La4RuRh [#15] by DFT (r2SCAN) → imaginary part of the interband dielectric function at 0.5 eV 51, imaginary part of the interband dielectric function at 0.75 eV 43, imaginary part of the interband dielectric function at 1 eV 29, imaginary part of the interband dielectric function at 1.25 eV 28, imaginary part of the interband dielectric function at 1.5 eV 25, imaginary part of the interband dielectric function at 2 eV 15
La2YMgC [#123] by DFT (r2SCAN) → imaginary part of the interband dielectric function at 0.5 eV 44, imaginary part of the interband dielectric function at 0.75 eV 34, imaginary part of the interband dielectric function at 1 eV 22, imaginary part of the interband dielectric function at 1.25 eV 14, imaginary part of the interband dielectric function at 1.5 eV 12, imaginary part of the interband dielectric function at 2 eV 17
CaAgSn [#187] by DFT (r2SCAN) → imaginary part of the interband dielectric function at 0.5 eV 14, imaginary part of the interband dielectric function at 0.75 eV 5.4, imaginary part of the interband dielectric function at 1 eV 0.66, imaginary part of the interband dielectric function at 1.25 eV 3.5, imaginary part of the interband dielectric function at 1.5 eV 4.3, imaginary part of the interband dielectric function at 2 eV 26
Heusler Rh2CuSn [#225] by DFT (r2SCAN) → imaginary part of the interband dielectric function at 3 eV 10, imaginary part of the interband dielectric function at 5 eV 5.0
PdAs2 (palladium diarsenide) [#58] by DFT (r2SCAN) → imaginary part of the interband dielectric function at 0.5 eV 9.5, imaginary part of the interband dielectric function at 0.75 eV 25, imaginary part of the interband dielectric function at 1 eV 33, imaginary part of the interband dielectric function at 1.25 eV 29, imaginary part of the interband dielectric function at 1.5 eV 32, imaginary part of the interband dielectric function at 2 eV 25
BaPdAlSi2 [#119] by DFT (r2SCAN) → imaginary part of the interband dielectric function at 3 eV 13, imaginary part of the interband dielectric function at 5 eV 8.4
La2Y2Au3 [I213] by DFT (r2SCAN) → imaginary part of the interband dielectric function at 0.5 eV 83, imaginary part of the interband dielectric function at 0.75 eV 61, imaginary part of the interband dielectric function at 1 eV 43, imaginary part of the interband dielectric function at 1.25 eV 36, imaginary part of the interband dielectric function at 1.5 eV 28, imaginary part of the interband dielectric function at 2 eV 16
Ti2MnRh [P4/mmm] by DFT (r2SCAN) → imaginary part of the interband dielectric function at 0.5 eV 80, imaginary part of the interband dielectric function at 0.75 eV 50, imaginary part of the interband dielectric function at 1 eV 35, imaginary part of the interband dielectric function at 1.25 eV 34, imaginary part of the interband dielectric function at 1.5 eV 32, imaginary part of the interband dielectric function at 2 eV 28